transition-state theory on r²SCAN+rVV10 gives the reaction B-O-H* + Sn(NMe2)4 → B-O-Sn(NMe2)3* + HNMe2 (next cycle's ligand exchange; following O-H* + BCl3 → O-BCl2* + HCl and then O-BCl2* + H2O → O-BCl(OH)* + HCl and then O-BCl(OH)* + H2O → O-B(OH)2* + HCl; the grafted B is bonded to one O of the surface) on α-cristobalite SiO2(101) with 4.9 single silanols per nm² (1.63 nm² cell) (remark: this method missed its lab check on barriers; a lower path may exist; the products lie above the transition state) a log10 k for the surface reaction of the adsorbed reactant (k in s⁻¹, 100 °C) of 8.1, a log10 k for the surface reaction of the adsorbed reactant (k in s⁻¹, 200 °C) of 8.9, a log10 k for the surface reaction of the adsorbed reactant (k in s⁻¹, 300 °C) of 9.5 and a log10 k for the surface reaction of the adsorbed reactant (k in s⁻¹, 400 °C) of 9.9.